Task: estimate the DFT-PBEsol result for SrHgPb (space group Cmc2_1).
Answer: DOS within ~0.4 eV of EF 0.241 states/eV per atom

Q: What does DFT-r2SCAN give for a Pd substitutional on Rh (next to 5 Rh and 7 Ru) in Ru5Rh7 (space group P2/m) (1 in 14)?
A: The DOS within ~0.4 eV of EF is 1.030 states/eV per atom.

Task: estimate the DFT-HSE06 result for the (001) surface of SrAl2TiO6 (space group C2/c) (8.3 Å film) (remark: doubtful: it includes the strain energy of another functional's geometry).
Answer: surface energy γ 1.12 J m-2

Q: What does DFT-HSE06 give for a neutral Ga-site vacancy (10-fold site) in CaNi4Ga8 (space group C2/m) (26-atom cell)?
A: The DOS within ~0.4 eV of EF is 0.306 states/eV per atom.

Task: estimate the DFT-PBEsol result for a neutral Zn-site vacancy (site 2 of 2) in HZn2BO4 (space group P2_1) (32-atom cell).
Answer: net magnetic moment of the simulation cell (spin only) 2 μ_B and largest local magnetic moment (spin contribution) 0.232 μ_B

Task: estimate the DFT-PBEsol result for NiSn6Bi (space group C2/m).
Answer: calculated band gap Eg 0.00 eV

Q: What does DFT-PBEsol give for ordered CoPTe0.625Se0.375 (space group P1) (remark: doubtful: the gap is so narrow that the bands may be inverted)?
A: The effective mass of electrons is 1.47 m_0.

Q: What does HISS give for SrMgHfPt2 (space group I-4m2)?
A: The DOS within ~0.4 eV of EF is 0.464 states/eV per atom.

Q: What does TM give for kagome-staircase nickel orthovanadate (remark: doubtful: it includes the strain energy of another functional's geometry)?
A: The ΔEf is -1.71 eV/atom.

Q: What does DFT-r2SCAN give for the (101) surface of Zr2Ge (space group I4/mcm) (4.2 Å film)?
A: The DOS within ~0.2 eV of EF is 1.007 states/eV per atom.

Q: What does DFT-PBEsol give for TaTi3Nb10Pd2 (space group Pmmm)?
A: The DOS within ~0.4 eV of EF is 1.329 states/eV per atom and the energy relative to the composition-weighted average of Ta2Nb5Pd and Ti2Nb5Pd in their I4/mmm forms is 1.250 meV atom⁻¹.

Q: What does DFT-HSE06 give for As substituting for Si in Pd13Si2 (space group P-1) (1 in 4)?
A: The energy of substitution is 0.85 eV.

Q: What does rMS-RPBEl give for a neutral Co vacancy in FeCoNiAl (space group F-43m) (32-atom cell) (remark: doubtful)?
A: The net magnetic moment of the simulation cell (spin only) is 39.21 μ_B.

Task: estimate the DFT-HSE06 result for Ti3Nb2Cr2 (space group C2/m).
Answer: ΔEf 0.38 eV/atom

Q: What does MS-PBEl give for a LaIrGe(001) slab (space group P2_13) (9.7 Å film) (remark: doubtful: it includes the strain energy of another functional's geometry)?
A: The surface energy γ is 1.26 J m-2.

Task: estimate the HISS result for an In substitutional on Al (8-fold site) in TiIr2RhAl4 (space group R-3m) (1 in 16) (remark: not the ground state; doubtful: the cells may be in different spin or electronic states, so their differences needn't come from the stated change).
Answer: DOS within ~0.4 eV of EF 0.139 states/eV per atom, spin polarization around the Fermi energy 14.82 %, net magnetic moment of the simulation cell (spin only) 7.625 μ_B and largest local magnetic moment (spin contribution) 1.434 μ_B